compound; system; functional; remark; result
a free-standing (101) film of 6 cation layers cut from tetragonal (P42/nmc) HfO2; indexed on a 3.6 × 3.6 × 5.2 Å cell, with 2 H2O taken up on each face, doped with 1 Al for Hf and 1 interstitial H per 45 Å² cell, dopants in the middle layers; LDA on r²SCAN+rVV10 geometries; "not checked against measurements; the doped film is only metastable; sensitive to the arrangement of H; its sign can depend on which middle layer the dopants took"; change in the vacuum-level step ΔE_vac due to doping (high-E_vac minus low-E_vac surface, labeled before doping) 0.17 eV
free-standing wurtzite (P6_3mc) GaN(0001) slab with 7 cation layers; 2 × 2, OH⁻ and H⁺ adsorbed on the positive and negative faces respectively, 3 of each per cell, 1 Y for Ga per 35 Å² cell in the middle layers; PBEsol on r²SCAN+rVV10 geometries; "not checked against measurements; sensitive to the arrangement of H; its sign can depend on which middle layer the dopants took"; ΔE_vac(doped) − ΔE_vac(undoped) with ΔE_vac taken as positive minus negative polar face -0.08 eV
free-standing wurtzite (P6_3mc) ZnO(0001) slab with 7 cation layers; 2×2 cell, with 2 × (OH⁻ added on the positive face and H⁺ added on the negative face), doped with 1 In for Zn and 1 N for O per 36 Å² cell, dopants in the middle layers; r²SCAN on r²SCAN+rVV10 geometries; "not checked against measurements; sensitive to the arrangement of H; its sign can depend on which middle layer the dopants took"; ΔE_vac(doped) − ΔE_vac(undoped) with ΔE_vac taken as positive minus negative polar face -0.45 eV
a free-standing (-111) film of 6 cation layers cut from monoclinic (P21/c) ZrO2; with 2 H2O taken up on each face, doped with 1 La for Zr and 1 interstitial H per 44 Å² cell, dopants in the second cation layer; r²SCAN+rVV10; "not checked against measurements; sensitive to the arrangement of H"; ΔE_vac(doped) − ΔE_vac(undoped) with ΔE_vac taken as dopant-side face minus far face -0.24 eV
Pca2_1 HfO₂ (001) slab in vacuum (6 cation layers); polar c axis, 1×2 supercell, 2 OH⁻ adsorbed on the positive surface and as many H⁺ on the negative, 1 Be substituting for Hf and 1 O vacancy, all per 52 Å² cell, dopants in the central layers; r²SCAN+rVV10; "not checked against measurements; includes a rearrangement of a face; sensitive to the arrangement of H; its sign can depend on which middle layer the dopants took"; ΔE_vac(doped) − ΔE_vac(undoped) with ΔE_vac taken as positive minus negative polar face -1.70 eV
free-standing wurtzite (P6_3mc) AlN(0001) slab with 7 cation layers; 2 × 2, OH⁻ and H⁺ adsorbed on the positive and negative faces respectively, 3 of each per cell, 1 Y for Al per 33 Å² cell in the middle layers; LDA on r²SCAN+rVV10 geometries; "not checked against measurements; sensitive to the arrangement of H; its sign can depend on which middle layer the dopants took"; ΔE_vac(doped) − ΔE_vac(undoped) with ΔE_vac taken as positive minus negative polar face -0.17 eV
Pca2_1 ZrO₂ (111) slab in vacuum (6 cation layers); polar axis c, 1 × (OH⁻ on +P face, H⁺ on −P face) per 46 Å² cell, 2 Al on Zr sites and 1 O vacancy per cell, dopants in the outermost cation plane on the negative side; PBEsol on r²SCAN+rVV10 geometries; "not checked against measurements; includes a lasting rearrangement of the host; sensitive to the arrangement of H"; ΔE_vac(doped) − ΔE_vac(undoped) with ΔE_vac taken as positive minus negative polar face -0.86 eV
substrate-free HfO₂ film 6 cation layers thick, cut parallel to the (101) plane of the tetragonal P42/nmc crystal; indexed on a 3.6 × 3.6 × 5.2 Å cell, with 2 H2O taken up on each face, doped with 2 Y for Hf and 1 O vacancy per 45 Å² cell, dopants in the outermost cation layer at the face with the lower vacuum level before doping; r²SCAN on r²SCAN+rVV10 geometries; "not checked against measurements; includes the doped film's leaving its phase; sensitive to the arrangement of H"; change in the vacuum-level step ΔE_vac due to doping (high-E_vac minus low-E_vac surface, labeled before doping) 3.16 eV